DFT results

the gas-phase silylation Al(N(CH3)2)3 + SiH4 → Al(N(CH3)2)2(SiH3) + HN(CH3)2 by transition-state theory with Eckart tunneling on PBE0-D3(BJ)//ωB97X-D3(BJ) (remark: not checked against measurements) → log10 k at 100 °C (high-pressure limit, k in cm³ molecule⁻¹ s⁻¹) -23.7, log10 k at 200 °C (high-pressure limit, k in cm³ molecule⁻¹ s⁻¹) -21.4, log10 k at 300 °C (high-pressure limit, k in cm³ molecule⁻¹ s⁻¹) -19.8, log10 k at 400 °C (high-pressure limit, k in cm³ molecule⁻¹ s⁻¹) -18.6
gas-phase abstraction reaction of H atoms with CoCl2 to give CoCl and HCl by transition-state theory with Eckart tunneling on CCSD(T)//ωB97X-D3(BJ) (remark: not checked against measurements; in ωB97M-V at 300 °C it's limited by collisions, so only an upper bound; overstated, as the saddle lies below the reactants; its basis overbinds saddles with such heavy atoms, so the barrier is probably too low) → log10 k at 100 °C (high-pressure limit, k in cm³ molecule⁻¹ s⁻¹) -8.7, log10 k at 200 °C (high-pressure limit, k in cm³ molecule⁻¹ s⁻¹) -8.6, log10 k at 300 °C (high-pressure limit, k in cm³ molecule⁻¹ s⁻¹) -8.6, log10 k at 400 °C (high-pressure limit, k in cm³ molecule⁻¹ s⁻¹) -8.5
gas-phase oxidative addition of HCl to Co(CH2CHCH2)(CO)2 to form CoH(CH2CHCH2)Cl(CO)2 by transition-state theory with Eckart tunneling on r2SCAN-D4//ωB97X-D3(BJ) (remark: the same calculation in ωB97M-V missed its lab check on rates; may be far slower at low pressure) → log10 k at 100 °C (high-pressure limit, k in cm³ molecule⁻¹ s⁻¹) -15.7, log10 k at 200 °C (high-pressure limit, k in cm³ molecule⁻¹ s⁻¹) -15.2, log10 k at 300 °C (high-pressure limit, k in cm³ molecule⁻¹ s⁻¹) -14.8, log10 k at 400 °C (high-pressure limit, k in cm³ molecule⁻¹ s⁻¹) -14.5
gas-phase reaction between MoO2Br2 and H2O yielding the addition product MoO(OH)2Br2 by transition-state theory with Eckart tunneling on PW6B95-D3(BJ)//ωB97X-D3(BJ) (remark: not checked against measurements; may be far slower at low pressure) → log10 k at 100 °C (high-pressure limit, k in cm³ molecule⁻¹ s⁻¹) -24.1, log10 k at 200 °C (high-pressure limit, k in cm³ molecule⁻¹ s⁻¹) -22.0, log10 k at 300 °C (high-pressure limit, k in cm³ molecule⁻¹ s⁻¹) -20.6, log10 k at 400 °C (high-pressure limit, k in cm³ molecule⁻¹ s⁻¹) -19.5
gas-phase reaction Al(CH3CH(CH3)O)(CH3)2 + cyclo[OSiH2OSiH2OSiH2] → Al(OSiH2OSiH2OSiH2OCH(CH3)2)(CH3)2, second reactant: a molecular model of a siloxane ring of three Si; surface modeled: silica by transition-state theory with Eckart tunneling on r2SCAN-D4//ωB97X-D3(BJ) (remark: not checked against measurements; overstated, as the saddle lies below the reactants) → log10 k at 100 °C (high-pressure limit, k in cm³ molecule⁻¹ s⁻¹) -9.6, log10 k at 200 °C (high-pressure limit, k in cm³ molecule⁻¹ s⁻¹) -9.5, log10 k at 300 °C (high-pressure limit, k in cm³ molecule⁻¹ s⁻¹) -9.8, log10 k at 400 °C (high-pressure limit, k in cm³ molecule⁻¹ s⁻¹) -10.5
the gas-phase oxidative addition PtCl2(CO) + HCl → PtHCl3(CO) by transition-state theory with Eckart tunneling on r2SCAN-D4//ωB97X-D3(BJ) (remark: the same calculation in ωB97M-V missed its lab check on rates; may be far slower at low pressure) → log10 k at 100 °C (high-pressure limit, k in cm³ molecule⁻¹ s⁻¹) -12.9, log10 k at 200 °C (high-pressure limit, k in cm³ molecule⁻¹ s⁻¹) -12.9, log10 k at 300 °C (high-pressure limit, k in cm³ molecule⁻¹ s⁻¹) -12.9, log10 k at 400 °C (high-pressure limit, k in cm³ molecule⁻¹ s⁻¹) -12.9
the gas-phase reaction Si(CH3)3(N(CH3)2) + Si(OH)3(Si(OH)3) → Si(CH3)3(Si(OH)3) + Si(OH)3(N(CH3)2), second reactant: a molecular model of an oxygen vacancy, which is an Si-Si bond; surface modeled: silica by transition-state theory with Eckart tunneling on PBE0-D3(BJ)//ωB97X-D3(BJ) (remark: not checked against measurements; part of the path wasn't followed, so the barrier may be higher) → log10 k at 100 °C (high-pressure limit, k in cm³ molecule⁻¹ s⁻¹) -33.5, log10 k at 200 °C (high-pressure limit, k in cm³ molecule⁻¹ s⁻¹) -30.3, log10 k at 300 °C (high-pressure limit, k in cm³ molecule⁻¹ s⁻¹) -28.2, log10 k at 400 °C (high-pressure limit, k in cm³ molecule⁻¹ s⁻¹) -26.7
gas-phase reaction HfCp2Cl2 + C6H5OH → Hf(OC6H5)Cp2Cl + HCl, second reactant: a molecular model of a phenolic hydroxyl; surface modeled: an oxidised carbon mask, or a resist by transition-state theory with Eckart tunneling on ωB97M-V//ωB97X-D3(BJ) (remark: not checked against measurements) → log10 k at 100 °C (high-pressure limit, k in cm³ molecule⁻¹ s⁻¹) -19.2, log10 k at 200 °C (high-pressure limit, k in cm³ molecule⁻¹ s⁻¹) -18.7, log10 k at 300 °C (high-pressure limit, k in cm³ molecule⁻¹ s⁻¹) -18.4, log10 k at 400 °C (high-pressure limit, k in cm³ molecule⁻¹ s⁻¹) -18.1
the gas-phase silylation Ru(EtCp)2 + SiH4 → Ru(EtCp)(SiH3) + EtCpH, EtCpH: 1-ethylcyclopentadiene by transition-state theory with Eckart tunneling on ωB97M-V//ωB97X-D3(BJ) (remark: not checked against measurements; in ωB97M-V at 300 °C it's limited by the products' separation, so only an upper bound) → log10 k at 100 °C (high-pressure limit, k in cm³ molecule⁻¹ s⁻¹) -48.1, log10 k at 200 °C (high-pressure limit, k in cm³ molecule⁻¹ s⁻¹) -39.1, log10 k at 300 °C (high-pressure limit, k in cm³ molecule⁻¹ s⁻¹) -33.2, log10 k at 400 °C (high-pressure limit, k in cm³ molecule⁻¹ s⁻¹) -29.1
the gas-phase ligand exchange MoF6 + BH3 → MoHF5 + BH2F by transition-state theory with Eckart tunneling on ωB97M-V//ωB97X-D3(BJ) (remark: not checked against measurements) → log10 k at 100 °C (high-pressure limit, k in cm³ molecule⁻¹ s⁻¹) -16.0, log10 k at 200 °C (high-pressure limit, k in cm³ molecule⁻¹ s⁻¹) -15.2, log10 k at 300 °C (high-pressure limit, k in cm³ molecule⁻¹ s⁻¹) -14.7, log10 k at 400 °C (high-pressure limit, k in cm³ molecule⁻¹ s⁻¹) -14.3
the gas-phase reaction Hf(CH3)2Cp2 + Si(OH)(NH2)3 → Hf(OSi(NH2)3)(CH3)2Cp + CpH, second reactant: a molecular model of a silanol on nitride; surface modeled: silicon nitride by transition-state theory with Eckart tunneling on PBE0-D3(BJ)//ωB97X-D3(BJ) (remark: not checked against measurements; part of the path wasn't followed, so the barrier may be higher) → log10 k at 100 °C (high-pressure limit, k in cm³ molecule⁻¹ s⁻¹) -23.9, log10 k at 200 °C (high-pressure limit, k in cm³ molecule⁻¹ s⁻¹) -22.4, log10 k at 300 °C (high-pressure limit, k in cm³ molecule⁻¹ s⁻¹) -21.4, log10 k at 400 °C (high-pressure limit, k in cm³ molecule⁻¹ s⁻¹) -20.7
gas-phase silyl group transfer between Zn(CH3)2 and SiH4 producing Zn(SiH3)(CH3) and CH4 by transition-state theory with Eckart tunneling on r2SCAN-D4//ωB97X-D3(BJ) (remark: not checked against measurements) → log10 k at 100 °C (high-pressure limit, k in cm³ molecule⁻¹ s⁻¹) -32.8, log10 k at 200 °C (high-pressure limit, k in cm³ molecule⁻¹ s⁻¹) -28.5, log10 k at 300 °C (high-pressure limit, k in cm³ molecule⁻¹ s⁻¹) -25.6, log10 k at 400 °C (high-pressure limit, k in cm³ molecule⁻¹ s⁻¹) -23.5